compound; symmetry; system; method; remark; result
ordered Hf0.75Zr0.25O2; Amm2, orthorhombic; +0.75% biaxial strain in the (010) plane; PBEsol; -; theoretical E_gap 4.34 eV
BiTl2Rb; Fm-3m, cubic; on the lattice of KTl2Bi; SevenNet-0 (machine-learned potential); without LO-TO splitting; ω_max(Γ) 81 cm⁻¹